Simulation summary

At the HISS level, a Ga DB backed by three N atoms near the interface of SiO₂ with the polar faces of GaN (0.7 Å into the GaN from interface 1, the Ga face, (0001), of GaN against SiO2, total charge 0, reaction: Ga• + HF → Ga-F + H) (remark: one path at one site in one model; not checked against measurements) shows an energy of the separated products relative to the separated reactants of 0.56 eV. At the HISS level, a near-interface N dangling bond back-bonded to three Ga atoms in HfO₂/GaN(0001) (1.1 Å into the GaN from interface 2, the N face, (000-1), of GaN against HfO2, total charge 0, reaction: N• + H2 → N-H + H) (remark: one path at one site in one model; may include a change elsewhere in the stack; not checked against measurements) shows an energy of the separated products relative to the separated reactants of -0.11 eV. According to DFT-r2SCAN, a Ge dangling bond (backed by three Si) near the interface of SiO2 on relaxed Si0.75Ge0.25(001) (0.5 Å into the Si0.75Ge0.25 from interface 2, total charge 0, reaction: Ge• + H2 → Ge-H + H) (remark: one path at one site in one model; the same calculation in HSE06 missed its lab check) has an energy of the separated products relative to the separated reactants of 1.35 eV. At the LC-ωPBE level, a C dangling bond back-bonded to three Si atoms near the interface of SiO₂ on the polar (0001) and (000-1) faces of 4H-SiC (0.8 Å into the 4H-SiC from interface 2, the C face, (000-1), of 4H-SiC against SiO2, total charge 0, reaction: C• + HCl → C-Cl + H) (remark: one path at one site in one model; not checked against measurements) shows an energy of the separated products relative to the separated reactants of 2.83 eV. According to DFT-HSE06, Si dangling bond back-bonded to two Si and one O near the Al₂O₃/Si(001) interface (0.6 Å into the Si from interface 1, the upper (001) face of Si against Al2O3, total charge 0, reaction: Si• + HF → Si-F + H) (remark: one path at one site in one model; not checked against measurements) has an energy of the separated products relative to the separated reactants of 0.18 eV. At the LC-ωPBE level, a threefold-coordinated Si with two O and one Ge neighbours near the SiO₂/Ge(001) interface (1.1 Å into the amorphous SiO2 from interface 2, total charge 0, reaction: Si• + HF → Si-F + H) (remark: one path at one site in one model; not checked against measurements) shows an energy of the separated products relative to the separated reactants of -0.69 eV. According to LC-ωPBE, a threefold-coordinated Si atom with one dangling bond and three Si neighbours, near the interface between SiO₂ and Si(001) (model no. 3) (0.8 Å into the Si from interface 2, total charge 0, reaction: Si• + HCl → Si-Cl + H) (remark: one path at one site in one model; may include a change elsewhere in the stack; not checked against measurements) has an energy of the separated products relative to the separated reactants of 1.14 eV. According to HISS, a dangling bond on an As atom back-bonded to two Ga atoms close to the As-terminated GaAs(001)/Al₂O₃ interface (0.7 Å into the GaAs from interface 1, the upper As-terminated (001) face of GaAs against Al2O3, total charge 0, reaction: As• + H2 → As-H + H) (remark: one path at one site in one model; not checked against measurements) has an energy of the separated products relative to the separated reactants of 1.61 eV. According to HISS, a threefold-coordinated N with a dangling bond (bonded to two Al and one Ga) near Si₃N₄/Al₀.₂₅Ga₀.₇₅N interfaces on polar Al₀.₂₅Ga₀.₇₅N faces (0.8 Å into the Al0.25Ga0.75N from interface 2, the N face, (000-1), of Al0.25Ga0.75N against Si3N4, total charge 0, reaction: N• + H2 → N-H + H) (remark: one path at one site in one model; not checked against measurements) has an energy of the separated products relative to the separated reactants of -0.34 eV. At the DFT-HSE06 level, a Ge dangling bond (backed by three Ge) near the interface of HfO2 on Ge(001) (0.7 Å into the Ge from interface 2, the lower (001) face of Ge against HfO2, total charge 0, reaction: Ge• + H2 → Ge-H + H) (remark: one path at one site in one model; an end point may not be fully relaxed; may include a change elsewhere in the stack; not checked against measurements) shows an energy of the separated products relative to the separated reactants of 1.42 eV. At the r2SCAN+rVV10 level, Ge dangling bond back-bonded to two Ge and one O near the GeO₂/Ge(001) interface (0.9 Å into the Ge from interface 1, total charge 0, reaction: Ge• + H2 → Ge-H + H) (remark: one path at one site in one model; not checked against measurements) shows an energy of the separated products relative to the separated reactants of 1.66 eV. At the DFT-HSE06 level, a silicon dangling bond backed by two Si and one Ge near the interface of SiO₂ on Si₀.₅Ge₀.₅(001) biaxially strained to Si (0.8 Å into the Si0.5Ge0.5 from interface 2, total charge 0, reaction: Si• + HF → Si-F + H) (remark: one path at one site in one model; the bonds that change differ from those named; not checked against measurements) shows an energy of the separated products relative to the separated reactants of 0.44 eV.